Ru substituting for Al at the coincidence interface of Al3Sc(111) with Ti(0001), most stable site, one solute atom per 0.87 nm², matched at 1:4 surface cells, rotated by 0°, Ti strained by -1.6% and -1.6%
functional: r2SCAN
remark: an idealized interface, with no sites tried inside the Ti
shortest Ru-Al distance from the solute: 2.76 Å
shortest Ru-Sc distance from the solute: 2.78 Å
Voronoi volume of the Ru solute: 15.9 Å³